{"compound": "bare W(110)", "system": "bis(ethylcyclopentadienyl)ruthenium adsorbed on a full inhibitor layer of 3-hexyne (bound by hexyne → C6H9* + ½ H2; 3.4 per nm²), 1.48 nm² cell, gas at 10 Pa", "method": "transition-state theory on rev-vdW-DF2//r²SCAN+rVV10", "remark": "not checked against measurements; with estimated vibrations", "log10(equilibrium coverage) of the molecularly adsorbed species at 250 °C, as a fraction of sites and with reactions neglected": -8.7}